[PET-OMat-S (machine-learned potential)] LaFe4Sb12 in Im-3, neutral B interstitial, 34-atom cell, from the pure elements: energy of formation = 1.79 eV
[PET-OMat-S (machine-learned potential)] In₃Al₃P₃SbAs₂ in Pm, monoclinic: longitudinal acoustic velocity (polycrystalline average) = 4.823 km s⁻¹, S-wave velocity of the polycrystalline material = 2.690 km s⁻¹, Debye temperature from elastic constants = 302.1 K
[GGA-PBE] LaNO₄ in I4₁/amd, tetragonal: static dielectric constant = 21.1
[GGA-PBE] Ba₂SrPbSn₄O₁₂ in I4/mmm, tetragonal: theoretical band gap = 0.71 eV